First-principles data

* Au3Co (I4/mmm, no. 139): DFT-PBEsol (remark: not the ground state) volumetric mass density 17.35 g/cm^3, mean nearest-neighbour (NN) spacing 2.791 Å, unit-cell edge length a 3.993 Å, lattice parameter c 7.799 Å, avg. NN distance at the Au site (12 neighbors) 2.802 Å
* Zr3GeO8 (I-42m, no. 121), [001], [110] shear strain component = +1.2%: PET-OMat-S (machine-learned potential) strain-induced change in total energy 0.150 meV per atom, shear stress 0.330 GPa
* Cu3Ba2P3 (Immm, no. 71): DFT-r2SCAN computed Eg 0.00 eV
* Na4NiO4 (C2/m): DFT-HSE06 largest atomic spin magnetic moment 1.015 μ_B